First-principles data

At the r2SCAN+rVV10 level, MoO2Br2 adsorbed on a full inhibitor layer of acetylacetone (enol) (bound by Hacac + NH2* → C5H7O2* + NH3; 3.4 per nm²), less one molecule per cell, on non-crystalline Si$_{3}$N$_{4}$ with 4.3 surface NH$_{2}$ and 4.3 surface NH per square nanometer (1.16 nm² cell) (remark: one patch of a glass that a learned potential made; the slab has a lower form) shows a nearest-neighbor distance from the molecule's O to surface H of 2.23 angstrom, a minimum interatomic distance between Mo of the adsorbed molecule and O of the inhibitor layer of 2.16 angstrom, a height of the precursor Mo atom above the topmost heavy atom of the undisturbed layer of -0.5 angstrom and a net Bader charge of the adsorbed molecule of -0.15 e.